First-principles data

Q: What does optB88-vdW//rev-vdW-DF2 give for chd adsorbed on Rh(111) precovered with 1.9 (Cp) per nm² (1.57 nm² cell, chd: 1,3-cyclohexadiene) (remark: the same calculation in rev-vdW-DF2 missed its lab check on clean surfaces)?
A: The adsorption energy (negative values indicate binding) is -2.10 eV.

Task: estimate the r2SCAN+rVV10//rev-vdW-DF2 result for (CH3)3CNH2 adsorbed on Mo(110) precovered with 1.7 PhEt per nm² (1.75 nm² cell, PhEt: ethylbenzene) (remark: the same calculation in rev-vdW-DF2 missed its lab check on clean surfaces; the search may have missed a lower arrangement of the layer).
Answer: adsorption energy (negative values indicate binding) -1.19 eV

Q: What does optB88-vdW//rev-vdW-DF2 give for NO adsorbed on Ru(0001) precovered with 3.1 Me-amd per nm² (1.59 nm² cell, Me-amd: N,N'-dimethylacetamidinate) (remark: the same calculation in rev-vdW-DF2 missed its lab check on clean surfaces; the layer rearranges into a higher form than its reference, and a lower one may exist)?
A: The adsorption energy (negative values indicate binding) is -2.97 eV.

Task: estimate the rev-vdW-DF2//r2SCAN+rVV10 result for CoCp2 adsorbed on hydroxylated β-Ga2O3(010), with 5.8 terminal OH and 5.8 bridging OH per nm² (coverage 0.73 per nm², intact) (remark: not checked against measurements).
Answer: E_ads (negative for stable adsorption) -0.84 eV

Q: What does RPBE//rev-vdW-DF2 give for Al(CH3CH(CH2)CH3)3 adsorbed on Al-terminated RuAl(100) precovered with 6.2 CO per nm² (surface cell area 1.61 nm²) (remark: the same calculation in rev-vdW-DF2 missed its lab check on clean surfaces; the layer rearranges into a higher form than its reference, and a lower one may exist; an adsorbed state may be short-lived)?
A: The adsorption energy (negative values indicate binding) is 1.43 eV.

Task: estimate the RPBE//rev-vdW-DF2 result for iridium acetylacetonate Ir(acac)3 on iridium (111) precovered with zinc at 15.5 atoms/nm² (1.61 nm² cell, acac: acetylacetonate) (remark: the same calculation in rev-vdW-DF2 missed its lab check on clean surfaces).
Answer: adsorption energy (negative values indicate binding) 0.24 eV

Q: What does ωB97M-V//r2SCAN+rVV10 give for HNMe2 adsorbed on AlN(10-10), with one OH on each top Al and one H on each top N (non-dissociative adsorption, θ = 1.08 nm⁻²) (remark: not checked against measurements; the surface is metastable, as it has a lower form)?
A: The E_ads (negative for stable adsorption) is -0.59 eV.

Q: What does optB88-vdW//rev-vdW-DF2 give for Sc(Me-amd)Cp2 adsorbed on Al/Sc-terminated Al3Sc(111) precovered with 3.4 C2H5 per nm² (2.03 nm² cell, Me-amd: N,N'-dimethylacetamidinate) (remark: the same calculation in rev-vdW-DF2 missed its lab check on clean surfaces)?
A: The adsorption energy (negative values indicate binding) is -1.08 eV.